* magnesium hafnium oxide (MgHfO3) (R3c): r2SCAN+U magnetic moment 0.0 Bohr magnetons per atom